First-principles data

Task: estimate the PET-OMat-S (machine-learned potential) result for Cr6SnSi (No. 143).
Answer: V/N 12.6 A^3/atom

Task: estimate the PBEsol result for Ru11Si5 (Pm-3m).
Answer: V/N 13.0 A^3/atom